First-principles data

r2SCAN with a full core hole gives an O atom (neighbours Ga at 1.91 Å (which has 5 O), Ga at 2.00 Å (5 O), In at 2.10 Å (5 O)) in amorphous In-Ga oxide (In:Ga = 1:2) (defect-free, quenched sample 3, 1 eV broadening, energy scale calibrated to ZnO's measured peak) (remark: not checked against measurements; a learned potential made the glass) an O K-edge σ_abs at peak 1 of 5 of 0.89 Mb, a σ_peak (O K-edge, 2nd of 5 peaks) of 0.82 Mb, a σ_peak (O K-edge XAS, peak 3 of 5) of 0.92 Mb, an O K-edge absorption cross section at the 4th of 5 peaks of 0.65 Mb and an O K-edge absorption cross section at the 5th of 5 peaks of 0.48 Mb.
LAK with a full core hole on r2SCAN geometries gives an O atom (neighbours Ga at 1.79 Å (which has 4 O), Ga at 1.82 Å (4 O); 3.7 Å from the defect) at an O vacancy (charge +2; the missing O was bonded to 4 Ga; nearest metals Ga at 2.2 Å, Ga at 2.2 Å, Ga at 2.5 Å, Ga at 2.7 Å and Ga at 3.5 Å) in a-InGaO (In:Ga = 1:5) (1 eV line broadening, absolute energy scale set by the measured peak of ZnO) (remark: not checked against measurements; a learned potential made the glass) an O K-edge σ_abs at peak 1 of 4 of 1.03 Mb, a σ_peak (O K-edge, 2nd of 4 peaks) of 0.86 Mb, a σ_peak (O K-edge XAS, peak 3 of 4) of 0.35 Mb and an O K-edge absorption cross section at the 4th of 4 peaks of 0.35 Mb.
r2SCAN with half a core hole gives an O atom (neighbours Ga at 1.83 Å (which has 4 O), Zn at 1.98 Å (4 O), Zn at 2.04 Å (5 O), In at 2.63 Å (6 O)) in amorphous phase of InGaZnO4 (3 K/ps quench) (melt-quench model no. 8, without defects, 1 eV smearing, energy calibration from the experimental ZnO peak position) (remark: not checked against measurements; a learned potential made the glass) an O K-edge σ_abs at peak 1 of 2 of 1.11 Mb and a σ_peak (O K-edge, 2nd of 2 peaks) of 1.28 Mb.
r2SCAN with half a core hole predicts that an O atom (neighbours Ga at 1.84 Å (which has 4 O), Ga at 1.87 Å (5 O), Ga at 2.01 Å (5 O)) in a-InGaO (In:Ga = 1:1) (melt-quench model no. 5, without defects, 1 eV smearing, energy calibration from the experimental ZnO peak position) (remark: not checked against measurements; a learned potential made the glass) has an O K-edge σ_abs at peak 1 of 3 of 1.22 Mb, a σ_peak (O K-edge, 2nd of 3 peaks) of 0.90 Mb and a σ_peak (O K-edge XAS, peak 3 of 3) of 0.70 Mb.
r2SCAN with half a core hole gives an O atom (neighbours Ga at 1.86 Å (which has 4 O), Ga at 1.90 Å (4 O), Zn at 1.93 Å (4 O)) in a-GaZnO (Ga:Zn = 1:1) (melt-quench model no. 7, without defects, 1 eV smearing, energy calibration from the experimental ZnO peak position) (remark: not checked against measurements; a learned potential made the glass) an O K-edge σ_abs at peak 1 of 2 of 1.47 Mb and a σ_peak (O K-edge, 2nd of 2 peaks) of 1.34 Mb.
r2SCAN with half a core hole predicts that an O atom (neighbours Ga at 1.85 Å (which has 4 O), Ga at 1.88 Å (4 O), Zn at 1.96 Å (4 O); 3.54 Å from the defect) at an O vacancy (charge 0; the missing O was bonded to 1 Ga and 3 Zn; nearest metals Zn at 1.2 Å, Ga at 1.4 Å, Zn at 3.0 Å, Zn at 3.2 Å and Ga at 3.2 Å) in amorphous In-Ga-Zn oxide (In:Ga:Zn = 1:3:2) (1 eV broadening, energy scale calibrated to ZnO's measured peak) (remark: not checked against measurements; a learned potential made the glass; includes a lasting rearrangement of the glass) has an O K-edge σ_abs at peak 1 of 4 of 1.16 Mb, a σ_peak (O K-edge, 2nd of 4 peaks) of 1.03 Mb, a σ_peak (O K-edge XAS, peak 3 of 4) of 0.53 Mb and an O K-edge absorption cross section at the 4th of 4 peaks of 0.47 Mb.
LAK with a full core hole on r2SCAN geometries predicts that an O atom (neighbours Ga at 1.89 Å (which has 4 O), Zn at 1.95 Å (5 O), Zn at 1.96 Å (4 O), In at 2.18 Å (6 O)) in amorphous In-Ga-Zn oxide (In:Ga:Zn = 2:1:3) (defect-free, quenched sample 4, 1 eV broadening, energy scale calibrated to ZnO's measured peak) (remark: not checked against measurements; a learned potential made the glass) has an O K-edge σ_abs at peak 1 of 2 of 1.10 Mb and a σ_peak (O K-edge, 2nd of 2 peaks) of 0.91 Mb.
r2SCAN with half a core hole predicts that an O atom (neighbours Ga at 1.81 Å (which has 4 O), Ga at 1.91 Å (3 O), Zn at 1.94 Å (4 O); 3.16 Å from the defect) at an O vacancy (charge 0; the missing O was bonded to 3 Ga; nearest metals Ga at 1.6 Å, Ga at 1.6 Å, Ga at 2.9 Å, Zn at 3.7 Å and Ga at 3.7 Å) in a-GaZnO (Ga:Zn = 5:1) (1 eV line broadening, absolute energy scale set by the measured peak of ZnO) (remark: not checked against measurements; a learned potential made the glass) has an O K-edge σ_abs at peak 1 of 2 of 0.87 Mb and a σ_peak (O K-edge, 2nd of 2 peaks) of 1.41 Mb.
r2SCAN with half a core hole predicts that an O atom (neighbours Ga at 1.82 Å (which has 4 O), Ga at 1.83 Å (4 O), Ga at 2.18 Å (5 O); 2.43 Å from the defect) at an O vacancy (charge +2; the missing O was bonded to 3 Ga; nearest metals Ga at 1.9 Å, Ga at 2.1 Å, Ga at 2.4 Å, Ga at 3.5 Å and Ga at 3.5 Å) in a-Ga2O3 (1 eV line broadening, absolute energy scale set by the measured peak of ZnO) (remark: not checked against measurements; a learned potential made the glass) has an O K-edge σ_abs at peak 1 of 2 of 1.22 Mb and a σ_peak (O K-edge, 2nd of 2 peaks) of 1.02 Mb.
LAK with a full core hole on r2SCAN geometries gives an O atom (neighbours Zn at 1.97 Å (which has 4 O), In at 2.07 Å (5 O), Zn at 2.08 Å (5 O)) in a-InZnO (In:Zn = 1:5) (melt-quench model no. 6, without defects, 1 eV smearing, energy calibration from the experimental ZnO peak position) (remark: not checked against measurements; a learned potential made the glass) an O K-edge σ_abs at peak 1 of 3 of 0.91 Mb, a σ_peak (O K-edge, 2nd of 3 peaks) of 0.74 Mb and a σ_peak (O K-edge XAS, peak 3 of 3) of 0.35 Mb.
r2SCAN with a full core hole gives an O atom (neighbours Zn at 2.10 Å (which has 4 O), In at 2.10 Å (5 O), In at 2.18 Å (5 O), In at 2.24 Å (6 O)) in amorphous InGaZnO_x (In/Ga/Zn molar ratio 3/1/1) (melt-quench model no. 5, without defects, 1 eV smearing, energy calibration from the experimental ZnO peak position) (remark: not checked against measurements; a learned potential made the glass) an O K-edge σ_abs at peak 1 of 4 of 1.01 Mb, a σ_peak (O K-edge, 2nd of 4 peaks) of 0.71 Mb, a σ_peak (O K-edge XAS, peak 3 of 4) of 0.71 Mb and an O K-edge absorption cross section at the 4th of 4 peaks of 0.49 Mb.
LAK with a full core hole on r2SCAN geometries predicts that an O atom (neighbours Ga at 1.86 Å (which has 4 O), In at 2.06 Å (6 O), In at 2.09 Å (6 O)) in a-InGaO (In:Ga = 2:1) (melt-quench model no. 7, without defects, 1 eV smearing, energy calibration from the experimental ZnO peak position) (remark: not checked against measurements; a learned potential made the glass) has an O K-edge σ_abs at peak 1 of 3 of 0.82 Mb, a σ_peak (O K-edge, 2nd of 3 peaks) of 0.85 Mb and a σ_peak (O K-edge XAS, peak 3 of 3) of 0.72 Mb.
r2SCAN with a full core hole gives an O atom (neighbours In at 2.05 Å (which has 4 O), In at 2.07 Å (5 O), In at 2.12 Å (5 O); 2.22 Å from the defect) at an O vacancy (charge +2; the missing O was bonded to 2 In and 2 Ga; nearest metals In at 2.2 Å, In at 2.5 Å, Ga at 2.5 Å, Ga at 2.6 Å and In at 3.0 Å) in amorphous In-Ga-Zn oxide (In:Ga:Zn = 2:1:1) (1 eV broadening, energy scale calibrated to ZnO's measured peak) (remark: not checked against measurements; a learned potential made the glass; includes a lasting rearrangement of the glass) an O K-edge σ_abs at peak 1 of 3 of 1.27 Mb, a σ_peak (O K-edge, 2nd of 3 peaks) of 0.60 Mb and a σ_peak (O K-edge XAS, peak 3 of 3) of 0.52 Mb.
r2SCAN with half a core hole gives an O atom (neighbours Zn at 1.93 Å (which has 4 O), Zn at 1.97 Å (4 O), Zn at 2.02 Å (4 O), Zn at 2.05 Å (4 O)) in a-GaZnO (Ga:Zn = 1:5) (melt-quench model no. 2, without defects, 1 eV smearing, energy calibration from the experimental ZnO peak position) (remark: not checked against measurements; a learned potential made the glass) an O K-edge σ_abs at peak 1 of 2 of 1.36 Mb and a σ_peak (O K-edge, 2nd of 2 peaks) of 0.47 Mb.
LAK with a full core hole on r2SCAN geometries predicts that an O atom (neighbours Ga at 1.96 Å (which has 4 O), Zn at 2.02 Å (4 O), Ga at 2.07 Å (4 O), Zn at 2.10 Å (4 O); 2.48 Å from the defect) at an O vacancy (charge +2; the missing O was bonded to 1 Ga and 3 Zn; nearest metals Ga at 2.1 Å, Zn at 2.3 Å, Zn at 2.4 Å, Zn at 2.5 Å and Zn at 3.2 Å) in a-GaZnO (Ga:Zn = 1:2) (1 eV line broadening, absolute energy scale set by the measured peak of ZnO) (remark: not checked against measurements; a learned potential made the glass) has an O K-edge σ_abs at peak 1 of 3 of 1.10 Mb, a σ_peak (O K-edge, 2nd of 3 peaks) of 1.01 Mb and a σ_peak (O K-edge XAS, peak 3 of 3) of 0.46 Mb.
LAK with a full core hole on r2SCAN geometries gives an O atom (neighbours Ga at 1.94 Å (which has 5 O), In at 2.05 Å (6 O), In at 2.09 Å (6 O)) in amorphous In-Ga oxide (In:Ga = 3:1) (defect-free, quenched sample 7, 1 eV broadening, energy scale calibrated to ZnO's measured peak) (remark: not checked against measurements; a learned potential made the glass) an O K-edge σ_abs at peak 1 of 3 of 0.88 Mb, a σ_peak (O K-edge, 2nd of 3 peaks) of 0.62 Mb and a σ_peak (O K-edge XAS, peak 3 of 3) of 0.96 Mb.
LAK with a full core hole on r2SCAN geometries gives an O atom (neighbours Ga at 1.86 Å (which has 4 O), Ga at 1.87 Å (4 O), In at 2.20 Å (6 O)) in amorphous In-Ga-Zn oxide (In:Ga:Zn = 2:3:1) (defect-free, quenched sample 6, 1 eV broadening, energy scale calibrated to ZnO's measured peak) (remark: not checked against measurements; a learned potential made the glass) a maximum cross section σ_max of the sole O K-edge absorption peak of 1.21 Mb.
r2SCAN with a full core hole gives an O atom (neighbours Ga at 1.84 Å (which has 4 O), Ga at 1.90 Å (5 O), Ga at 1.91 Å (3 O); 2.96 Å from the defect) at an O vacancy (charge 0; the missing O was bonded to 1 In and 2 Ga; nearest metals Ga at 1.3 Å, Ga at 1.7 Å, In at 2.5 Å, Ga at 3.1 Å and Ga at 3.4 Å) in amorphous InGaZnO_x (In/Ga/Zn molar ratio 1/4/1) (1 eV line broadening, absolute energy scale set by the measured peak of ZnO) (remark: not checked against measurements; a learned potential made the glass) an O K-edge σ_abs at peak 1 of 2 of 1.12 Mb and a σ_peak (O K-edge, 2nd of 2 peaks) of 0.98 Mb.
r2SCAN with half a core hole gives an O atom (neighbours Zn at 1.95 Å (which has 4 O), Zn at 2.03 Å (4 O), In at 2.06 Å (6 O), Zn at 2.26 Å (5 O)) in a-InZnO (In:Zn = 1:2) (melt-quench model no. 7, without defects, 1 eV smearing, energy calibration from the experimental ZnO peak position) (remark: not checked against measurements; a learned potential made the glass) an O K-edge σ_abs at peak 1 of 4 of 1.05 Mb, a σ_peak (O K-edge, 2nd of 4 peaks) of 0.93 Mb, a σ_peak (O K-edge XAS, peak 3 of 4) of 0.72 Mb and an O K-edge absorption cross section at the 4th of 4 peaks of 0.49 Mb.
r2SCAN with a full core hole gives an O atom (neighbours In at 2.14 Å (which has 6 O), In at 2.14 Å (5 O), Zn at 2.15 Å (5 O), In at 2.25 Å (6 O)) in a-InZnO (In:Zn = 5:1) (melt-quench model no. 6, without defects, 1 eV smearing, energy calibration from the experimental ZnO peak position) (remark: not checked against measurements; a learned potential made the glass) an O K-edge σ_abs at peak 1 of 3 of 0.97 Mb, a σ_peak (O K-edge, 2nd of 3 peaks) of 0.79 Mb and a σ_peak (O K-edge XAS, peak 3 of 3) of 0.34 Mb.
r2SCAN with a full core hole predicts that an O atom (neighbours Zn at 2.02 Å (which has 4 O), Zn at 2.03 Å (4 O), In at 2.20 Å (5 O), In at 2.24 Å (6 O)) in a-InZnO (In:Zn = 1:3) (melt-quench model no. 6, without defects, 1 eV smearing, energy calibration from the experimental ZnO peak position) (remark: not checked against measurements; a learned potential made the glass) has an O K-edge σ_abs at peak 1 of 4 of 0.98 Mb, a σ_peak (O K-edge, 2nd of 4 peaks) of 0.80 Mb, a σ_peak (O K-edge XAS, peak 3 of 4) of 0.72 Mb and an O K-edge absorption cross section at the 4th of 4 peaks of 0.42 Mb.
LAK with a full core hole on r2SCAN geometries gives an O atom (neighbours Ga at 1.88 Å (which has 4 O), Zn at 1.98 Å (4 O), In at 2.12 Å (6 O)) in amorphous InGaZnO_x (In/Ga/Zn molar ratio 4/1/1) (melt-quench model no. 7, without defects, 1 eV smearing, energy calibration from the experimental ZnO peak position) (remark: not checked against measurements; a learned potential made the glass) an O K-edge σ_abs at peak 1 of 3 of 0.99 Mb, a σ_peak (O K-edge, 2nd of 3 peaks) of 0.95 Mb and a σ_peak (O K-edge XAS, peak 3 of 3) of 0.41 Mb.
LAK with a full core hole on r2SCAN geometries gives an O atom (neighbours Ga at 1.88 Å (which has 4 O), Zn at 1.95 Å (4 O), In at 2.16 Å (6 O)) in amorphous InGaZnO_x (In/Ga/Zn molar ratio 1/1/4) (melt-quench model no. 6, without defects, 1 eV smearing, energy calibration from the experimental ZnO peak position) (remark: not checked against measurements; a learned potential made the glass) an O K-edge σ_abs at peak 1 of 2 of 1.06 Mb and a σ_peak (O K-edge, 2nd of 2 peaks) of 0.69 Mb.
LAK with a full core hole on r2SCAN geometries predicts that an O atom (neighbours Ga at 1.88 Å (which has 4 O), Zn at 1.94 Å (4 O), Zn at 2.03 Å (5 O), In at 2.26 Å (5 O)) in amorphous In-Ga-Zn oxide (In:Ga:Zn = 1:1:2) (defect-free, quenched sample 6, 1 eV broadening, energy scale calibrated to ZnO's measured peak) (remark: not checked against measurements; a learned potential made the glass) has an O K-edge σ_abs at peak 1 of 4 of 1.02 Mb, a σ_peak (O K-edge, 2nd of 4 peaks) of 0.86 Mb, a σ_peak (O K-edge XAS, peak 3 of 4) of 0.85 Mb and an O K-edge absorption cross section at the 4th of 4 peaks of 0.58 Mb.